DFT results

Ga2B3N5 [Cm], -1.5% biaxial strain in the (010) plane by r2SCAN => volume per atom 8 Å³/atom
rhombohedral PbCdSSe [R-3m, No. 166] by r2SCAN => volume per atom 25 Å³/atom
hexagonal MnRuP [P-62m, No. 189] by SevenNet-l3i5 (machine-learned potential) (remark: not the ground state) => volume per atom 13 Å³/atom
rhombohedral Cs5AuAsP [R-3m, No. 166], R-3m order with 100% unlike pairs by SevenNet-0 (machine-learned potential) => volume per atom 42 Å³/atom